Calculated properties

1. molybdenum (Mo) (Im-3m, #229), substitutional-interstitial Ti-O pair (Ti on the Mo site), supercell of 108 sites, pair distance 1.94 Å, 2 shared host neighbours, O with 3 neighbouring Mo: PBEsol on rescaled r2SCAN geometries (remark: not checked against measurements) binding energy Eb (positive values indicate an attractive interaction) 0.620 eV
2. amorphous SiO2 with 4.1 OH per nm², reaction O-H* + O-Mg(C5H5)* → (O)2Mg* + CpH (later ligand exchange; following O-H* + MgCp2 → O-Mg(C5H5)* + CpH; the grafted Mg is bonded to one O and one OH of the surface), 1.45 nm² cell: r2SCAN+rVV10 (remark: not checked against measurements; one patch of a glass that a learned potential made) reaction energy ΔEr to the isolated products 1.54 eV, reaction energy to the separated products at the best site found 1.45 eV, ΔEr to the adsorbed product state, prior to desorption 0.19 eV, E_des of the gaseous product 1.35 eV
3. SiBr4 adsorbed on bare Si(100), with buckled dimers (p(2×2)), coverage 0.85 per nm², intact: r2SCAN+rVV10 (remark: at best metastable, as a reacted form is lower in r2SCAN+rVV10) shortest bond length between an Br atom of the adsorbate and an Si atom of the surface 2.99 Å, largest change in d(Br–Si) from the free to the adsorbed molecule 0.037 Å
4. amorphous indium gallium oxide with an atomic In:Ga ratio of 1:1, 36 In atoms, defect-free, melt-quenched sample 4: r2SCAN meta-GGA (remark: not checked against measurements; a learned potential made the glass) initial-state ΔBE(In 1s), avg. of the 16 atoms bonded to 5 O vs. avg. of all In 0.03 eV, initial-state ΔBE(In 1s), avg. of the 15 atoms bonded to 6 O vs. avg. of all In -0.05 eV, initial-state ΔBE(In 1s), avg. of the 3 atoms bonded to 7 O vs. avg. of all In 0.24 eV
5. reaction Zn(Me-amd)(C2H5)* → Zn(Me-amd)* + C2H5* on Ru(0001), Me-amd: N,N'-dimethylacetamidinate: harmonic transition-state theory on optB88-vdW//rev-vdW-DF2 (remark: the same calculation in rev-vdW-DF2 missed its lab check on barriers; no saddle, as the path falls straight to the products; a reactant or product has no intact minimum) log10 of the reverse rate coefficient in s⁻¹ per surface site at 300 °C, for unit coverages of the reacting species 7.6
6. SiH2* → SiH* + H* on the Si-terminated (10-11) surface of hexagonal MoSi2: optB88-vdW//rev-vdW-DF2 (remark: not checked against measurements) surface reaction energy ΔE, each adsorbate in its own cell -0.54 eV
7. (0001) face of GaN with three quarters of its outermost gallium atoms bound to OH and the remainder to H2O, O atom (in ClMoO2; bonded to Mo; accepting an H bond from O; one of 2 alike) of the adsorbed product of the step O-H* + MoO2Cl2 → O-MoO2Cl* + HCl, adsorbate coverage of 0.95 per nm²: r2SCAN on r2SCAN+rVV10 geometries (remark: the slab has an unscreened polarization field; the surface is metastable, as it has a lower form; the product may have lower forms) ground-state Bader charge of O -0.87 e, q_Bader(O) with the core hole (hole charge included) -0.57 e, number of electrons gained by the adsorbate on core-hole formation from Bader analysis, which overestimates the charge transfer 0.35
8. tin interstitial in amorphous Si3N4, charge state q = 0, arithmetic mean over cells: HSE06 on r2SCAN geometries (remark: not checked against measurements; a learned potential made the glass; the guest binds to a flaw of the glass in some cells; may be too low, as a lower state was found; an electronic state is unsure; a lower path may be missing) overall barrier to travel 10 Å from the most stable position 6.03 eV